First-principles data

Within revPBE+D3(BJ), CIn (0001) (space group No. 194) (thickness t = 7.5 Å) (remark: doubtful) is found to have a DOS within ~0.2 eV of E_F of 0.772 states/eV per atom.
Within DFT (PBE), B2 CuPd (110) (space group No. 221) (thickness t = 6.4 Å) is found to have an average nearest-neighbor distance of 2.591 angstrom, a height difference between the highest and lowest nuclei in the film of 4.220 angstrom and a smallest interatomic separation of 2.588 angstrom.